Ba2TaRuO6 (space group No. 225), Sb at the Ta position, 1 out of 4; AM05 (remark: doubtful: it includes the strain energy of another functional's geometry); substitution energy: 6.33 eV
KNaRu2O6 (space group C2/c), Ba substituting for K, 1 in 4; hybrid DFT (HSE06) (remark: not the ground state); substitution energy: -2.12 eV
Ga2AlPAs2 (space group No. 5), Pb at the Al position, 1 out of 6; AM05 (remark: doubtful: it includes the strain energy of another functional's geometry); substitution energy: 2.02 eV
CdHg2Se2Te (space group No. 8), Sb at the Te position, 1 out of 6; r²SCAN+D3(BJ); substitution energy: 1.44 eV
Sr2Pt4Ga3Si (space group No. 21), Zn at the Ga position (4-fold site), 1 out of 9; optB88-vdW (remark: doubtful: it includes the strain energy of another functional's geometry); substitution energy: 0.21 eV
sanmartinite (zinc tungstate), Ge at the W position, 1 out of 4; DFT (PBEsol); substitution energy: 6.34 eV
LiRuPb2O6 (space group No. 14), S at the O position (site 3 of 3), 1 out of 24; DFT (PBEsol) (remark: doubtful); substitution energy: 2.21 eV
LaAuS2 (space group No. 57), As at the S position (5-fold site), 1 out of 16; PBEsol+D3(BJ) (remark: doubtful: it includes the strain energy of another functional's geometry); substitution energy: 2.94 eV
RuAl2 (space group I4/mmm), Cd substituting for Al, 1 in 32; DFT (PBEsol); substitution energy: 1.94 eV
ZrMoZn4 (space group No. 216), Nb at the Mo position, 1 out of 4; DFT-LDA (remark: doubtful: it includes the strain energy of another functional's geometry); substitution energy: -0.09 eV
Cu2InAlS3Se (space group No. 1), Mn at the Cu position (site 1 of 2), 1 out of 8; MACE-MPA-0 (machine-learned potential); substitution energy: 0.03 eV
ZrIn6 (space group No. 225), Mg at the In position, 1 out of 24; PET-OMat-S (machine-learned potential); substitution energy: -0.30 eV
MgIn2Ga2 (space group No. 127), Hg at the In position, 1 out of 12; r²SCAN+D3(BJ)-ATM+SOC; substitution energy: 0.06 eV
Ta4Mo5 (space group I4/mmm), Nb substituting for Ta, 1 in 12; DFT-LDA (remark: doubtful: it includes the strain energy of another functional's geometry); substitution energy: 0.09 eV
Ca5Au4In (space group No. 123), Pd at the Au position (site 2 of 2), 1 out of 16; PET-OMat-S (machine-learned potential); substitution energy: 0.28 eV
Pt2Al3 (space group No. 164), Ti at the Pt position, 1 out of 18; r²SCAN+rVV10; substitution energy: 3.99 eV